Crystal & Case & Functional & Remark & Result \\
\hline
N dangling bond (backed by two Al and one Ga) near the interface of Si$_3$N$_4$ on the polar faces of Al$_{0.25}$Ga$_{0.75}$N & 0.8 Å into the Al0.25Ga0.75N from interface 2, the N face, (000-1), of Al0.25Ga0.75N against Si3N4, total charge 0, reaction: N• + H2 → N-H + H & HSE06 & one path at one site in one model; the released atom ends up bonded, not free; the start is hardly a minimum; not checked against measurements & forward activation energy 0.01 eV \\
dangling bond on a Si atom with two Si-Ge bonds and one Si-Si bond near the interface of a HfO$_2$/SiO$_2$ gate stack on Si$_{0.75}$Ge$_{0.25}$(001) pseudomorphically strained to Si & 0.6 Å into the Si0.75Ge0.25 from interface 4, the lower (001) face of Si0.75Ge0.25 against SiO2, total charge 0, reaction: Si-H + HF → Si-F + H2 & HISS & one path at one site in one model; not checked against measurements & forward activation energy 1.86 eV \\
a Si dangling bond (backed by two C and one N) near the interface of nitrided SiO2 on 4H-SiC(11-20) & 0.6 Å into the 4H-SiC from interface 2, total charge 0, reaction: Si• + NH3 → Si-NH2 + H & r2SCAN & one path at one site in one model; the bonds that change differ from those named; not checked against measurements & forward activation energy 1.71 eV; activation energy for the reverse reaction, E$_a$,r 0.56 eV; reaction energy 1.15 eV \\
near-interfacial V_O in model 2 of an amorphous SiO$_2$/InGaZnO$_4$ bilayer, both layers amorphous & 0.5 Å into the amorphous SiO2 from interface 2, total charge +2, reaction: H in the O vacancy + H on a nearby anion → the vacancy + H2 & HISS & one path at one site in one model; the reactants have a lower arrangement; not checked against measurements & forward activation energy 0.32 eV; reaction energy -0.25 eV \\
Si$_4$O$_5$N$_2$ on Si(001) & Si dangling bond (backed by three Si, a model of the Pb1 centre) near the interface, 1.0 Å into the Si from interface 2, total charge 0, reaction: Si-H + H′2 → Si-H′ + HH′ & HISS & one path at one site in one model; the same calculation in HSE06 missed its lab check & forward activation energy 3.61 eV; activation energy for the reverse reaction, E$_a$,r 3.61 eV; reaction energy 0.00 eV \\
near-interface dangling-bond defect on a Si atom bonded to three O atoms, in SiO$_2$ on (110) silicon (model 2) & 3.5 Å into the amorphous SiO2 from interface 1, total charge 0, reaction: Si• + H2 → Si-H + H & HISS & one path at one site in one model; the same calculation in HSE06 missed its lab check & forward activation energy 0.63 eV; activation energy for the reverse reaction, E$_a$,r 0.33 eV; reaction energy 0.30 eV \\
near-interface V_S, amorphous SiO$_2$ on 1L MoS$_2$ & 1.5 Å into the monolayer MoS2 from interface 1, total charge +1, reaction: H in the S vacancy → the vacancy + H on a nearby anion & HISS & one path at one site in one model; may include a change elsewhere in the stack; not checked against measurements & forward activation energy 1.75 eV; activation energy for the reverse reaction, E$_a$,r 1.40 eV; reaction energy 0.35 eV \\
Si dangling bond (two O neighbors and one Si neighbor) near the interface between SiO$_2$ and Si$_{0.75}$Ge$_{0.25}$(110) pseudomorphically strained to Si & 1.4 Å into the amorphous SiO2 from interface 1, total charge 0, reaction: Si-H → H in one of that atom's back bonds & RPBE & one path at one site in one model; the bonds that change differ from those named; a lower spin state wasn't relaxed; the same calculation in HSE06 missed its lab check & forward activation energy 2.49 eV; activation energy for the reverse reaction, E$_a$,r 0.90 eV \\
oxygen vacancy (V_O) close to the interface between amorphous HfO$_2$ and amorphous InGa$_3$Zn$_2$O$_8$ & 6.3 Å into the amorphous InGa3Zn2O8 from interface 2, total charge +1, reaction: H in the O vacancy → the vacancy + H on a nearby anion & HSE06 & one path at one site in one model; not checked against measurements & forward activation energy 1.31 eV; activation energy for the reverse reaction, E$_a$,r 2.01 eV; reaction energy -0.70 eV \\
oxygen vacancy (V_O) close to the interface between amorphous Al$_2$O$_3$ and amorphous SiO$_2$ & 5.2 Å into the amorphous Al2O3 from interface 1, total charge +1, reaction: H in the O vacancy → the vacancy + H on a nearby anion & HISS & one path at one site in one model; not checked against measurements & forward activation energy 3.45 eV \\
host-network oxygen near the interface of a-InGaZn$_4$O$_7$ covered by a-HfO$_2$ & 2.7 Å into the amorphous InGaZn4O7 from interface 1, total charge +1, reaction: O-H → H on another O, sought towards the channel's middle & HISS & one path at one site in one model; not checked against measurements & forward activation energy 0.44 eV; activation energy for the reverse reaction, E$_a$,r 0.39 eV; reaction energy 0.05 eV \\
an O vacancy near the interface of amorphous HfO2 on amorphous SiO2 & 0.8 Å into the amorphous SiO2 from interface 1, total charge +2, reaction: H in the O vacancy + H on a nearby anion → the vacancy + H2 & HSE06 & one path at one site in one model; an end point may not be fully relaxed; may include a change elsewhere in the stack; more than one step, with one saddle converged; the path dips below its start; the reactants have a lower arrangement; not checked against measurements & forward activation energy 0.36 eV \\
near-interface Si dangling bond (back bonds: 2 Si, 1 O) in a HfO$_2$/SiO$_2$/Si(001) stack & 0.6 Å into the Si from interface 1, the upper (001) face of Si against SiO2, total charge 0, reaction: Si• + HF → Si-F + H & r²SCAN+rVV10 & one path at one site in one model; the released atom ends up bonded, not free; not checked against measurements & forward activation energy 1.71 eV; activation energy for the reverse reaction, E$_a$,r 1.69 eV; reaction energy 0.02 eV \\
oxygen vacancy (V_O) close to the interface between amorphous HfO$_2$ and amorphous InGaZnO$_4$ & 6.3 Å into the amorphous InGaZnO4 from interface 1, total charge +1, reaction: H in the O vacancy → the vacancy + H on a nearby anion & HSE06 & one path at one site in one model; not checked against measurements & forward activation energy 1.34 eV; activation energy for the reverse reaction, E$_a$,r 1.81 eV; reaction energy -0.47 eV \\
a Ge dangling bond (backed by three Ge) near the interface of GeO2 on Ge(001) & 1.5 Å into the Ge from interface 2, total charge 0, reaction: Ge-H → bare Ge + H in a nearby bond & r2SCAN & one path at one site in one model; not checked against measurements & forward activation energy 1.95 eV; activation energy for the reverse reaction, E$_a$,r 0.64 eV; reaction energy 1.31 eV \\
host-network oxygen near the interface of a-In$_3$GaZn$_2$O$_8$ covered by a-Al$_2$O$_3$ & 0.6 Å into the amorphous In3GaZn2O8 from interface 2, total charge +1, reaction: O-H → H on another O, sought towards the channel's middle & HSE06 & one path at one site in one model; not checked against measurements & forward activation energy 0.26 eV; activation energy for the reverse reaction, E$_a$,r 0.70 eV; reaction energy -0.43 eV \\